Within PET-OMat-S+D3(BJ) (machine-learned potential), LiNb13O33 in C2/m (+1.5% shear strain between [100] and [010]) is found to have a σ_shear of 0.206 GPa.
Sr2InBi5 in Cmmm (+6.75% shear strain between [100] and [010]) was studied in DFT-PBEsol, where its σ_shear equals 1.752 GPa.
α-chromium (+2.25% shear strain between [001] and [110]) was studied in DFT-r2SCAN (remark: doubtful), where its σ_shear equals 2.069 GPa.